First-principles data

Compound & Case & Method & Remark & Transition level above valence band of ZnO (+2/+1) [eV] \\
\hline
Sn on Zn's site with added H near the interface of amorphous Al2O3 on ZnO(11-20) & 2.3 Å from interface 1 on the ZnO side & HISS & one site in one model; a metastable level in HSE06; the same calculation in HSE06 missed its lab check & 2.17 \\